{"formula": "CHCHCH* → CHCHC* + H* on the Al-terminated RuAl(100) surface", "xc": "rev-vdW-DF2", "remark": "not checked against measurements", "ΔE_r (each adsorbed species calculated separately) [eV]": 0.81}
{"formula": "α-cristobalite SiO2(101) at a surface fluorine density of 4.9 nm⁻²", "case": "etch step (*O)SiF3 + *Si-F → *O-*Si + SiF4(g) (SiF4 leaving, with a neighbour's F; once the site has reacted with 2 HF), 1.63 nm² cell", "xc": "RPBE//r2SCAN+rVV10", "remark": "r2SCAN+rVV10 missed its lab check on desorption", "overall reaction energy to the desorbed products [eV]": 2.34, "desorption energy of the product molecule [eV]": -0.13}
{"formula": "low-k organosilicate glass (SiCOH) with a 1:3 CH3:Si ratio (Si30C10O55H30 supercell)", "case": "reaction Si-O + HF → Si-F + H-O of one molecule with one Si-O bond, at one 1.64 Å bond picked for a low transition state, with the attacked Si bonded to 3 O and 1 C, and the leaving O to 2 Si at an angle of 124° to the bond", "xc": "rev-vdW-DF2 on r2SCAN+rVV10 geometries", "remark": "the same calculation in r2SCAN+rVV10 missed its lab check on reaction energies; the glass is a bond-switching model", "ΔE_r with respect to the isolated gas molecule and the empty glass host (exothermic if < 0) [eV]": -0.35}
{"formula": "the reaction TiBr* → Ti* + Br* on Si-terminated C54-TiSi2(111) precovered with 8.8 Si per nm²", "case": "1.36 nm² cell", "xc": "r2SCAN+rVV10//rev-vdW-DF2", "remark": "this method puts whole depositions too far uphill", "ΔE_r (each adsorbed species calculated separately) [eV]": 0.80}
{"formula": "breakup of surface-bound SiHOC(CH3)(CHC(CH3)(O)) into surface-bound acac and SiH fragments on the IrSi(011) slab terminated by silicon (bulk cell edges b < a < c)", "case": "acac: acetylacetonate", "xc": "rev-vdW-DF2", "remark": "not checked against measurements", "ΔE_r (each adsorbed species calculated separately) [eV]": 0.78}
{"formula": "CH3CH2CH2CH* → CH3CH2CH2C* + H* on the Si-terminated NbSi2(10-12) surface", "xc": "RPBE//rev-vdW-DF2", "remark": "not checked against measurements", "ΔE_r (each adsorbed species calculated separately) [eV]": -0.21}
{"formula": "surface reaction SiCl2_ads → SiCl_ads + Cl_ads on single-crystal Mo(111)", "xc": "r2SCAN+rVV10//rev-vdW-DF2", "remark": "not checked against measurements", "ΔE_r (each adsorbed species calculated separately) [eV]": -1.48}
{"formula": "decomposition of adsorbed Ir(CH2CHCH2)(CO) to adsorbed Ir(CO) and adsorbed CH2CHCH2 on the Ir(211) surface", "xc": "optB88-vdW//rev-vdW-DF2", "remark": "this method puts whole depositions too far uphill", "ΔE_r (each adsorbed species calculated separately) [eV]": -0.38}
{"formula": "surface reaction TiF4* + AlI2* → AlFI2* + TiF3* on the Al-terminated γ-TiAl(110) surface", "xc": "rev-vdW-DF2", "remark": "this method puts whole depositions too far uphill", "ΔE_r (each adsorbed species calculated separately) [eV]": 0.54}
{"formula": "Cl-covered Si(001)-2×1, strained by +1.5% in its plane", "case": "reaction Ge (second layer) + Si (top layer) → Ge (top layer) + Si (second layer) (direct exchange between the top two layers; the two bonded atoms swap places directly, with no adatom or vacancy to help), 2.44 nm² cell", "xc": "rev-vdW-DF2//r2SCAN+rVV10", "remark": "not checked against measurements", "energy change of the reaction [eV]": 0.31}
{"formula": "clean TiC(100) surface", "case": "reaction SiMe3(NMe2) → SiMe3* + NMe2* (SiMe3(NMe2) = (dimethylamino)trimethylsilane), 1.21 nm² cell", "xc": "optB88-vdW//r2SCAN+rVV10", "remark": "not checked against measurements", "adsorbed-product state energy with respect to the isolated reactants (with annealing of the surface) [eV]": -0.94}
{"formula": "SiF3CH3* → SiF2CH3* + F* on the Si-terminated (10-11) surface of hexagonal MoSi2", "xc": "rev-vdW-DF2", "remark": "not checked against measurements", "ΔE_r (each adsorbed species calculated separately) [eV]": 0.07}